First-principles data

At the r²SCAN with the RPA's correction level, a neutral Ba vacancy in BaIrSi3 (space group I4mm) shows a RPA-corrected E_f(V_Ba) of 4.09 eV.